compound & symmetry & theory & result \\
\hline
BaTi$_{10}$S$_{16}$ & #2 & r²SCAN & mean Bader charge (Ba) 1.61 e; mean Bader charge (Ti) 1.70 e; mean Bader charge (S) -1.16 e \\
Zr3Ir2Sn3 & P-62m & r²SCAN & mean Bader charge (Zr) 1.58 e; mean Bader charge (Ir) -1.76 e; mean Bader charge (Sn) -0.41 e \\
Nb$_{2}$Fe$_{3}$Zn & #166 & r²SCAN & mean Bader charge (Nb) 0.78 e; mean Bader charge (Fe) -0.39 e; mean Bader charge (Zn) -0.40 e \\
V$_{3}$MoRh$_{4}$ & #51 & r²SCAN & mean Bader charge (V) 1.06 e; mean Bader charge (Mo) 0.56 e; mean Bader charge (Rh) -0.94 e \\
CrSbF$_{10}$ & #14 & r2SCAN+U+rVV10 & mean Bader charge (Cr) 2.46 e; mean Bader charge (Sb) 3.39 e; mean Bader charge (F) -0.59 e \\
La2PtAgGe4 & Amm2 & r²SCAN & mean Bader charge (La) 1.57 e; mean Bader charge (Pt) -1.23 e; mean Bader charge (Ag) -0.54 e; mean Bader charge (Ge) -0.34 e \\
FePd$_{5}$Au$_{6}$ & #71 & r²SCAN & mean Bader charge (Fe) 0.96 e; mean Bader charge (Pd) 0.01 e; mean Bader charge (Au) -0.16 e \\
RbGaSiO4 & P31c & r²SCAN & mean Bader charge (Rb) 0.88 e; mean Bader charge (Ga) 2.02 e; mean Bader charge (Si) 3.33 e; mean Bader charge (O) -1.56 e \\